Q: What does r²SCAN give for LiLaNp2O8 (Cmmm, no. 65)?
A: The electron effective mass along c is 2.2 m_0.

Task: estimate the r2SCAN+rVV10 result for C6H4CdN2O4S3 (P2_12_12_1, no. 19).
Answer: electron effective mass along a 9.4 m_0, effective electron mass in the b direction 16 m_0 and electron effective mass along c 39 m_0

Task: estimate the r²SCAN result for Sr2CaNpO6 (P2_1/c, no. 14).
Answer: effective mass of electrons at an angle of 5° to the normal of the ab plane 10 m_0, me* at 5° from a 16 m_0 and effective electron mass in the b direction 19 m_0

Task: estimate the r²SCAN result for RbGa3 (I-4m2, no. 119).
Answer: effective mass of conduction electrons within the a–b plane 0.57 m_0 and electron effective mass along c 1.1 m_0

Q: What does r²SCAN give for cesium hexafluorohafnate (Cs2HfF6) (P-3m1, no. 164)?
A: The effective mass of conduction electrons within the a–b plane is 0.99 m_0 and the electron effective mass along c is 0.85 m_0.

Task: estimate the r²SCAN result for Ba4AlIr2O10 (Cmc2_1, no. 36).
Answer: electron effective mass along c 7.5 m_0, electron effective mass along a 9.0 m_0 and effective electron mass in the b direction 49 m_0

Task: estimate the r2SCAN+U result for Fr2CoO3 (Cmcm, no. 63).
Answer: electron effective mass along c 6.4 m_0, effective electron mass in the b direction 25 m_0 and electron effective mass along a 28 m_0

Q: What does r2SCAN+rVV10 give for C18H14ClN3 (P-1, no. 2)?
A: The effective mass of electrons at an angle of 13° to the normal of the ab plane is 16 m_0 and the electron effective mass along a direction 20° from [1−1−1] is 31 m_0.

Task: estimate the r2SCAN+rVV10 result for NaTlWS4 (P21/m).
Answer: effective electron mass in the b direction 0.57 m_0, me* at 13° from a 1.1 m_0 and effective mass of electrons at an angle of 13° to the normal of the ab plane 5.6 m_0

Q: What does r2SCAN+rVV10 give for Ga3ZrCl7 (Cm, no. 8)?
A: The effective electron mass in the b direction is 2.0 m_0, the electron effective mass along a is 5.0 m_0 and the effective electron mass along c* is 15 m_0.

Q: What does r2SCAN+rVV10 give for MgHg3Te4 (Pmn2_1, no. 31)?
A: The electron effective mass along c is 0.056 m_0, the electron effective mass along a is 0.057 m_0 and the effective electron mass in the b direction is 0.060 m_0.

Task: estimate the r²SCAN result for MnAl2Se2S2 (C2, no. 5).
Answer: effective electron mass at 16° to the c direction 1.6 m_0, effective electron mass in the b direction 2.2 m_0 and effective electron mass at 16° to the a* axis 4.5 m_0